First-principles data

According to GFN1-xTB (tight binding), Ge3Si (P-3m1) (+0.8% uniaxial strain along [0001]) (remark: without LO-TO splitting) has a highest zone-center phonon of 321 cm-1. According to PBEsol, CdI2-type PdTe2 (remark: without LO-TO splitting) has a highest zone-center phonon of 185 cm-1. According to vdW-DF, cubic perovskite HfSrO3 (remark: without LO-TO splitting) has a highest zone-center phonon of 553 cm-1. At the PET-OMat-S (machine-learned potential) level, Fe2Co2Au3 (I4mm) (remark: without LO-TO splitting) shows a highest zone-center phonon of 225 cm-1. According to SevenNet-0 (machine-learned potential), MnBaPSb (I4/mmm) (remark: without LO-TO splitting) has a highest zone-center phonon of 258 cm-1. At the GFN1-xTB (tight binding) level, Al8As7Sb (Pm) (remark: without LO-TO splitting) shows a highest zone-center phonon of 376 cm-1. At the PBEsol level, AlGaZnSe4 (I-4) (remark: without LO-TO splitting) shows a highest zone-center phonon of 365 cm-1. At the PBE level, MgZn2HgSe4 (Pmm2) (+0.5% biaxial strain in the (001) plane) (remark: without LO-TO splitting) shows a highest zone-center phonon of 290 cm-1. According to MACE-MPA-0 (machine-learned potential), NiPdFe (Imm2) (remark: without LO-TO splitting) has a highest zone-center phonon of 209 cm-1. At the PBE level, ScPb2BiO6 (Fm-3m) (remark: without LO-TO splitting) shows a highest zone-center phonon of 707 cm-1. At the LDA level, MoSnS4 (P-6m2) (+1.5% biaxial strain in the (0001) plane, other dimensions held) (remark: without LO-TO splitting) shows a highest zone-center phonon of 416 cm-1. At the r2SCAN level, SnLi2F6 (P-31m) (+1% uniaxial strain along [11-20], other dimensions held) (remark: without LO-TO splitting) shows a highest zone-center phonon of 569 cm-1.